DFT results

Q: What does DFT-r2SCAN give for cubic SrTiO3 (Pm-3m) with Mo on 6.25% of the Ti sites (1.0×10²¹ cm⁻³) (periodic array of neutral dopants, at the undoped r2SCAN lattice, site symmetry m-3m, no spin-orbit coupling) (remark: not checked against measurements; another form is close in energy, and other methods may prefer it; its carriers are neither clearly free nor bound)?
A: The theoretical mean energy of the majority-spin impurity band in the gap (above the valence band edge) is 2.10 eV, the theoretical bottom of the majority-spin impurity band in the gap (above the valence band edge) is 1.84 eV, the theoretical top of the majority-spin impurity band in the gap (above the valence band edge) is 2.32 eV, the filling of the majority-spin impurity band in the gap is 67 %, the share on Mo of the majority-spin impurity band in the gap is 53 % and the share on Mo's neighbors of the majority-spin impurity band in the gap is 13 %.

Q: What does r2SCAN molecular dynamics give for the recoil ejection of GeH from the surface of slab of Si0.5Ge0.5(100)-(2×1) with one H at each end of every surface dimer (kick 50° from the outward normal at a random open azimuth to the group GeH as a whole, which has 2 Ge-Ge and 1 Ge-Si bonds to the surface and whose Ge lies 1.45 Å below the highest atom, 1.22 nm² cell at 0 K, one trajectory after a recoil of 9.039 eV)?
A: The magnetic moment within the GeH's atomic spheres (at 205.89 fs) is 0.34 μB, the magnetic moment within the GeH's atomic spheres (at 269.44 fs) is 0.37 μB and the magnetic moment within the GeH's atomic spheres (at 344.25 fs) is 0.38 μB.